{"compound": "Al2CdSe4", "space_group": "Fd-3m", "method": "GGA-PBE", "Poisson's ratio (Hill)": 0.320, "longitudinal wave velocity of the polycrystalline aggregate [km/s]": 4.490, "transverse sound velocity v_t of the polycrystalline aggregate [km/s]": 2.309, "Θ_D (elastic) [K]": 268.7}